compound	space group	case	functional	remark	low-frequency dielectric constant	experiment
Au2HPS4	P1	+3% biaxial strain in the (001) plane, other dimensions held	DFT (PBEsol)	-	6.8	-
triclinic CsTaOI₃Br	P1	-	r2SCAN+D3(BJ)	-	7.8	-
BaSrLa4Zn2O10	I422	-	DFT (PBEsol)	-	55.8	-
MgZn3Se3Te	Amm2	-3% biaxial strain in the (001) plane	DFT (PBEsol)	doubtful	9.7	-
pyrochlore yttrium hafnate	-	-	DFT (PBEsol)	-	39.1	-
ZrO2	P42/nmc	+4.5% shear strain between [100] and [001]	r2SCAN meta-GGA	-	45.7	unstrained ZrO2 (tetragonal, P42/nmc): static permittivity = 26 (ceramic, 298 K, at 100 kHz)
trirutile-type magnesium tantalate	-	(001) in-plane biaxial strain of +1.5%	DFT (PBEsol)	-	33.8	unstrained MgTa2O6 (P42/mnm): static permittivity = 30.3 (ceramic, microwave frequency)
HgGa2S2Se2	C2	+4.5% shear strain between [100] and [010]	DFT (PBEsol)	doubtful	12.6	-
monoclinic Ag₂Al₂SeS₃	C2	-	DFT (PBEsol)	-	8.6	-
rhombohedral lutetium bismuth oxide LuBiO₃	R-3	pressurized to 4 GPa	r2SCAN meta-GGA	-	25.7	-
rhombohedral CsScSSe	R3m	-	DFT (PBEsol)	-	15.6	-
rhombohedral GaAlB₂N₄	R3m	-	DFT (PBEsol)	-	10.2	-
monoclinic magnesium cadmium zinc selenide Mg₂CdZnSe₄	Cm	(001) in-plane biaxial strain of +0.8%	r2SCAN meta-GGA	-	8.2	-
KCaIrH6	F-43m	-	r2SCAN meta-GGA	-	9.4	-
cubic CdGa₂O₄ (cadmium gallate)	Fd-3m	with the lattice vectors of CdIn₂O₄	DFT (PBEsol)	doubtful	25.6	-
Mg4SnSiO8	F-43m	-	SOGGA11	-	11.5	-
tetragonal barium zirconium titanium nitride Ba₂ZrTiN₄	P4mm	-	DFT-LDA	doubtful	33.2	-
monoclinic In₂Ga₂AlAs₄P	Cm	-	r2SCAN meta-GGA	doubtful	13.2	-
monoclinic BaSr₂Tl₃S₃Cl₃	Cm	(001) in-plane biaxial strain of -2%	r2SCAN meta-GGA	-	9.8	-
triclinic barium silver oxide BaAgO₄	P-1	-	DFT (PBEsol)	doubtful: it relaxed to a cell whose proportions differ from the given one's by over 8%	12.2	-
Cd3SnS4	I-42m	on the lattice of Cd3SnSe4	r2SCAN meta-GGA	-	13.9	-
tetragonal TiSiO₄ (titanium orthosilicate)	I4₁/a	-	DFT (PBEsol)	-	22.4	Ti0.5Si0.5O2 (alloy): static permittivity = 23 (sol-gel film calcined at 600 C, 0.5 kHz to 13 MHz, approximate)
hexagonal CaSiTeO₆	P-6c2	+4.5% uniaxial deformation along [0001]	DFT (PBEsol)	-	10.3	-
SrNa2SiS3Se	Cm	-	DFT (PBEsol)	-	11.5	-
orthorhombic AgZn₂AlS₂O₂	Fmm2	-	r2SCAN+D4	doubtful	9.8	-
LaCoPoO6	P312	+4.5% biaxial strain in the (0001) plane, other dimensions held	DFT (PBEsol)	doubtful	27.2	-
hexagonal RbSrCO₃F	P-6m2	-	r2SCAN meta-GGA	-	6.9	-
orthorhombic gallium aluminum arsenide GaAl₂As₃	C222₁	-	DFT (PBEsol)	-	12.7	-
monoclinic CaWO₄ (calcium tungstate)	P2/c	(100) in-plane biaxial strain of +1.6%, no out-of-plane cell relaxation	DFT (PBEsol)	-	14.8	unstrained CaWO4 (I41/a): static permittivity = 10 (ceramic, microwave frequency)
cubic cesium lithium thallium chloride Cs₂LiTlCl₆	Fm-3m	(001) in-plane biaxial strain of +0.5%	r2SCAN meta-GGA	-	15.4	-
orthorhombic magnesium cadmium zinc selenide MgCd₂ZnSe₄	Amm2	-	DFT (PBEsol)	doubtful	10.0	-
monoclinic K₂ScSbTe₃S	Pm	+1.2% uniaxial deformation along [001]	r2SCAN meta-GGA	-	21.0	-